Calculated properties

Crystal & Space group & Case & Theory & Remark & Result \\
\hline
adsorbate-free wurtzite ZnO(101̄0) & - & top Zn atom (originally bonded to 3 O) carrying 2 Cl and 1 THF (the surface has 2 H on its O atoms), cell area 1.34 nm² & r2SCAN+rVV10 & a state may be metastable & Bader charge of the Zn atom 1.30 e; total Bader charge of the ligands -1.23 e; outward displacement of the Zn atom 1.81 Å; length of the Zn atom's shortest bond to the surface 2.08 Å; number of the Zn atom's remaining bonds to the surface 2 \\
HfSiO4 & I41/amd & Zn on Si's site & r²SCAN & - & Bader charge of the Zn atom (defect charge -2) 1.33 e \\